First-principles data

Q: What does DFT-r2SCAN give for CaYPt2 [Amm2]?
A: The mean density of states in a window of roughly ±0.2 eV centred on EF is 0.416 states/eV per atom and the Fermi-surface average of vF is 5.436 10⁵ m/s.

Task: estimate the HISS result for the (11-20) surface of HfNbCS [P-6m2] (8.3 Å film).
Answer: mean density of states in a window of roughly ±0.2 eV centred on EF 0.179 states/eV per atom

Task: estimate the HISS result for BaZn [P63/mmc].
Answer: mean density of states in a window of roughly ±0.2 eV centred on EF 0.653 states/eV per atom

Task: estimate the r2SCAN+SOC result for the (100) surface of Ti2Pt2In [P4/mbm] (3.7 Å thick).
Answer: mean density of states in a window of roughly ±0.2 eV centred on EF 1.413 states/eV per atom

Q: What does HISS give for the (100) surface of YPd2Zn4 [P42/mnm] (3.7 Å thick) (remark: doubtful)?
A: The mean density of states in a window of roughly ±0.2 eV centred on EF is 0.476 states/eV per atom.

Q: What does DFT-HSE06 give for the (101) surface of Gd2CoAl4Ge2 [I4/mmm] (8.0 Å thick)?
A: The mean density of states in a window of roughly ±0.2 eV centred on EF is 0.218 states/eV per atom, the spin polarization around the Fermi energy is 23.46 % and the maximum atom-resolved spin moment is 7.199 μB.

Q: What does DFT-r2SCAN give for the (100) surface of TiPtAuCu [I-4m2] (11.7 Å film) (remark: doubtful)?
A: The mean density of states in a window of roughly ±0.2 eV centred on EF is 0.699 states/eV per atom.

Q: What does r2SCAN+SOC give for the (0001) surface of Pt3Al2 [P63/mmc] (6.5 Å thick) (remark: doubtful)?
A: The mean density of states in a window of roughly ±0.2 eV centred on EF is 0.352 states/eV per atom.